Formula; Symmetry; Case; Functional; Remark; Specific surface energy [J/m^2]
La3Ga; Pm-3m; (111) surface, 8.6 Å film; LDA (VWN); doubtful: it includes the strain energy of another functional's geometry; 0.92
CaPd2As2; I4/mmm, No. 139; (100) surface, 4.3 Å thick film; DFT (PBEsol); -; 0.83
Pb2CGe; R3m, No. 160; (11-20) surface, 4.0 Å thick film; SevenNet-l3i5 (machine-learned potential); -; 0.41
Fe2CoNi; P4/mmm; (110) surface, 6.1 Å film; MEAM (force field); -; 2.12
chalcopyrite AgInS2; I-42d, No. 122; (110) surface, 4.1 Å thick film; PBEsol+D3(BJ); doubtful: it includes the strain energy of another functional's geometry; 0.59
ZrS2; Pca21, No. 29; (100) surface, 6.4 Å thick film; r2SCAN meta-GGA; -; 1.00
Ba2YNbO6; Fm-3m; (110) surface, 5.9 Å film; SevenNet-0+D3(BJ) (machine-learned potential); -; 1.36
cubic AlP; -; (110) surface, 11.7 Å thick film; SevenNet-l3i5+D3(BJ) (machine-learned potential); -; 1.15